First-principles data

amorphous indium zinc oxide (2:1 In:Zn) with one O replaced by N, E$_{F}$ at CBM, vs. ½N$_{2}$ and ½O$_{2}$, original O-site coordination: 1 Zn (2.09 Å) + 3 In (2.15, 2.17, 2.21 Å); DFT (r2SCAN) (remark: a learned potential made the glass; not checked against measurements, and a related check on crystals missed; one site in one model); charged-state formation energy (q = +1): 4.72 eV
OH-covered monoclinic HfO$_{2}$(-111) (2.3 terminal OH nm⁻², 2.3 bridging OH nm⁻²), band of the skeletal bend at C bonded to Mo and O (mixed with the skeletal bend at Mo bonded to five C and O; the 2nd highest in wavenumber of 3 such; one mode per cell) at the reacting site after the step Mo(CO)6 → Mo(CO)5* + CO, slab model with a cell area of 1.3 nm²; r²SCAN+rVV10 (remark: not checked against measurements; the product may have lower forms); IR band intensity per simulation cell (electric field along the surface normal): 7.2 km/mol
aqueous [Ag(NH3)(OH)], linear, singlet; B3LYP-D4/C-PCM with 12 explicit outer waters; Ag–NH₃ distance (mean): 2.129 Å; Ag–O(H) bond length (avg.): 2.113 Å; n$_{HB}$ donated to outer-shell waters: 1; number of hydrogen bonds donated to the solute by outer-shell water molecules: 3
low-density amorphous InGaZnO$_{4}$ (5.53 g/cm³), O atom (bonded to 2 In and 1 Zn; 2.87 Å from the defect) at interstitial H (charge -1; as H on metal; nearest metals In at 1.8 Å, In at 2.1 Å, Zn at 2.9 Å, In at 3.4 Å and In at 3.5 Å); DFT (r2SCAN) (remark: not checked against measurements; a learned potential made the glass; usually not the lowest form at this charge; without the cell's charged background, about 0.2 eV higher per unit of positive charge; with the core hole its sign may differ); O 1s binding energy shift without final-state effects, relative to the O average in the defect-free film: -0.32 eV; initial-state contribution to the O 1s binding energy shift, referenced to the same atom with no defect present: -0.07 eV
H-passivated Si(100)-2×1 surface with H–Si–Si–H dimers, ordered monolayer of the alkene C8H7F9 (Si-H* + R-CH=CH2 → Si-CH2CH2R*, R = 1H,1H,2H,2H-perfluorohexyl); r²SCAN+rVV10 on rev-vdW-DF2 geometries (remark: this kind of calculation missed its lab check); surface density that minimises the energy per molecule, of the two values 2.26 and 3.38: 3.38 molecules/nm²
the gas-phase reaction HfCl4 + Si(NH2)4 → Hf(NH2)Cl3 + SiCl(NH2)3, second reactant: a molecular model of an amino group; surface modeled: silicon nitride; transition-state theory with Eckart tunneling on ωB97M-V//ωB97X-D3(BJ) (remark: not checked against measurements; the pair has a much lower bound form, so the molecule may stay on the site instead; another of the model's groups binds in the highest saddle, which may lie too low; overstated, as the saddle lies below the reactants; the pair may be trapped as a complex); log10 of the reaction efficiency k/k$_{coll}$ at 100 °C in the high-pressure limit: -3.2; log10 of the reaction efficiency k/k$_{coll}$ at 200 °C in the high-pressure limit: -3.9; log10 of the reaction efficiency k/k$_{coll}$ at 300 °C in the high-pressure limit: -4.4; log10 of the reaction efficiency k/k$_{coll}$ at 400 °C in the high-pressure limit: -4.8
diffusion of the interstitial H along the (112)[1-10] symmetric tilt grain boundary in C11b WSi2; DFT (PBEsol) (remark: not checked against measurements); migration energy along [1-10]: 0.84 eV; migration energy along [11-1]: 1.28 eV; minimum migration barrier over directions, relative to the bulk value: 0.46 eV; migration barrier in the easiest direction minus the bulk's, plus the segregation energy: -0.64 eV
single-silanol-terminated (101) surface of α-cristobalite SiO$_{2}$ with a hydroxyl density of 4.9 nm⁻², etch step (*O)3ZrF + HF(g) → (*O)2ZrF2···*OH (HF adding across the Zr-O back bond; Zr in place of the reacting Si atom), lateral cell size: 1.63 nm²; transition-state theory on HSE06-D3(BJ)//r²SCAN+rVV10 with a CCSD(T) cluster correction (remark: r2SCAN+rVV10 missed its lab check on barriers; a lower path may exist); log10 of the forward rate per vacant site (s⁻¹) from the gas at a reactant partial pressure of 1 Torr and 600 °C: 4.4